Calculated properties

Compound  Space group  System  Method  Result
Ag2FeO2F  C2/m, No. 12  -  r2SCAN  magnetic moment 0.00 μB per atom
Al4B3P7  Cm  -0.5% biaxial strain in the (001) plane  PBE  calculated electronic band gap 0.81 eV